Simulation summary

Within r2SCAN+U, Mg2FeF6 in P42/mnm is found to have a Bader volume averaged over Mg sites of 4.5 Å³, a Bader volume averaged over Fe sites of 9.6 Å³ and a Bader volume averaged over F sites of 13.9 Å³.
Within DFT-r2SCAN, ZrCoIr2 in P4/mmm is found to have a bulk modulus B of 226 GPa.
CaAuGa5 in P4/mmm was studied in DFT-r2SCAN, where its L* (CIELAB colour) equals 87, its CIELAB a* equals -1, its CIELAB b* equals 2 and its CIELAB chroma C* equals 2.
Hf3Ir2Zn3 in P-62m was studied in DFT-r2SCAN, where its shortest Hf–Ir bond length equals 2.69 Å and its Zn–Zn nearest-neighbor distance equals 2.73 Å.
Within r2SCAN+rVV10, C11H14ClNO2 in P21 is found to have an average partial charge on carbon by Bader partitioning of 0.22 e, an average partial charge on hydrogen by Bader partitioning of 0.12 e, an average partial charge on oxygen by Bader partitioning of -1.23 e, an average partial charge on nitrogen by Bader partitioning of -1.32 e and an average partial charge on chlorine by Bader partitioning of -0.26 e.
Within r2SCAN+rVV10 shifted to the HSE06 gap, Tl3AtF2 in P21/m is found to have a n∞ of 2.38, a high-frequency relative permittivity of 5.66, a refractive index at 589 nm of 2.58, a Δn (long-wavelength limit) of 0.083, a birefringence (λ = 589 nm) of 0.128 and an Abbe coefficient of 8.3.
Ag3(PO4)2 in P21/c was studied in DFT-r2SCAN, where its modulus of rigidity (G) equals 24.2 GPa, its elastic modulus (E) equals 65.7 GPa, its Poisson's ratio ν equals 0.36, its theoretical density equals 4.99 g/cm3, its B equals 76.5 GPa and its Ranganathan–Ostoja-Starzewski anisotropy index equals 0.56.
Fr4OBr2 in I4/mmm was studied in r2SCAN+rVV10, where its electron occupation of the 2p subshell per oxygen atom equals 5.5, its DOS-weighted average of E − E_VBM over occupied O 2p states equals -0.78 eV, its electron occupation of the 4p subshell per bromine atom equals 5.8 and its DOS-weighted average of E − E_VBM over occupied Br 4p states equals -3.97 eV.
La2Ag6Al9 in P6/mmm was studied in DFT-r2SCAN, where its electron occupation of the 3p subshell per aluminum atom equals 2.4 and its mean energy of the filled aluminum 3p states measured from the Fermi level equals -3.18 eV.
Ti3TcZn2 in P4/mmm was studied in DFT-r2SCAN, where its D(EF) equals 0.55 per eV per atom.
Within DFT-r2SCAN, Ca2Pt2P in C2/c is found to have a bulk modulus B of 87 GPa.
Within DFT-r2SCAN, Ti2Mn2Co2GeSi in P-4m2 is found to have a K/G of 1.60, a longitudinal wave speed cL of 7.49 km/s, a transverse speed of sound of 4.37 km/s, a mean sound speed of 4.85 km/s, a Debye temperature of 635 K and a minimum lattice thermal conductivity of 1.8 W/m-K.